DFT results

Task: estimate the DFT-r2SCAN result for RuWO5 [Amm2].
Answer: energy of formation -1.71 eV/atom

Task: estimate the DFT (LDA) result for IrPt2NiSi2 [R-3m].
Answer: energy of formation -0.15 eV/atom

Q: What does DFT-PBEsol give for CaSnTi2O6 [P4mm]?
A: The energy of formation is -2.80 eV/atom.

Task: estimate the PET-OMat-S (machine-learned potential) result for VSiC2 [P3m1].
Answer: energy of formation 0.01 eV/atom

Task: estimate the DFT-r2SCAN result for In6P5As [Cm].
Answer: energy of formation -0.37 eV/atom

Q: What does DFT-PBEsol give for KLaSn2O6 [P4/mmm]?
A: The energy of formation is -2.21 eV/atom.

Task: estimate the DFT (LDA) result for MgZnSe2 [R-3m].
Answer: energy of formation -0.82 eV/atom

Measurements on La2Al2O6 (R-3c) find a formation enthalpy of -3588 kJ/mol (298 K).
Q: What does DFT-PBE give for LaAlO3 [Imma] (remark: doubtful: it includes the strain energy of another functional's geometry)?
A: The energy of formation is -3.23 eV/atom.

Task: estimate the DFT-r2SCAN result for Al4AsSb3 [Amm2].
Answer: energy of formation -0.32 eV/atom

Task: estimate the revPBE result for YGaN2 [R-3m].
Answer: energy of formation -0.82 eV/atom

Q: What does MS2 give for zinc-blende SiGe (remark: doubtful: it includes the strain energy of another functional's geometry)?
A: The energy of formation is 0.04 eV/atom.

Q: What does DFT-r2SCAN give for CaOsO3 [I4/mcm] (remark: doubtful: it includes the strain energy of another functional's geometry)?
A: The energy of formation is -1.88 eV/atom.

Task: estimate the PW91 result for CoFe [R-3m].
Answer: energy of formation 0.05 eV/atom

Task: estimate the DFT-PBEsol result for Ti2CSi [Pmc2_1].
Answer: energy of formation -0.57 eV/atom

Task: estimate the PET-OMat-S (machine-learned potential) result for a two-dimensional structure of TiMoS2Se2.
Answer: energy of formation -0.85 eV/atom

Task: estimate the rev-vdW-DF2 result for Ge2Ga2O5 [P-3m1].
Answer: energy of formation -1.34 eV/atom

Task: estimate the DFT-r2SCAN result for KSrLaTeO6 [F-43m].
Answer: energy of formation -2.18 eV/atom

Task: estimate the DFT-PBEsol result for InGaNAs [Cm].
Answer: energy of formation -0.03 eV/atom

Q: What does DFT-PBE give for TaNbN2 [P-6m2] (P-6m2 ordering, 25% unlike pairs)?
A: The energy of formation is -1.18 eV/atom.

Q: What does MACE-MPA-0 (machine-learned potential) give for SrPbHf2Se6 [Amm2]?
A: The energy of formation is -1.21 eV/atom.

Q: What does AM05 give for Hf5P5O2 [C2/m]?
A: The energy of formation is -1.59 eV/atom.

Q: What does DFT-PBEsol give for Pt3NiGe2Si2 [Pm]?
A: The energy of formation is -0.57 eV/atom.

Task: estimate the r2SCAN+rVV10 result for Ga2OTeI2 [Pmm2].
Answer: energy of formation -0.65 eV/atom

Q: What does SCAN give for TiZr4N5 [Immm] (remark: doubtful: it includes the strain energy of another functional's geometry)?
A: The energy of formation is -1.96 eV/atom.